Simulation summary

With r²SCAN+rVV10, we obtain for LiTl2GdCl6 [P-1] a heat of formation of -2.00 eV per atom.

Calculations on ThPu₂F₁₁ [Ibam] with r²SCAN+U yield a heat of formation of -4.14 eV per atom.